Simulation summary

formula  system  theory  remark  isotropic hf interaction constant a of ⁶⁹Ga [MHz]  ⁶⁹Ga anisotropic hyperfine parameter b (A∥ = a + 2b) [MHz]
gallium nitride GaN  Mn_Ga–V_Ga complex, charge 0, spin 5/2, about Cs symmetry, nucleus: Ga with 4 N at 1.92 to 1.95 Å, 5.54 Å from the atom with the most spin, mean of 2 alike  r2SCAN on HSE06 geometries  may be spin-contaminated; the isotropic part lacks core polarization; in a test radical the isotropic part was over 25% off the all-electron value  -20.5  -0.13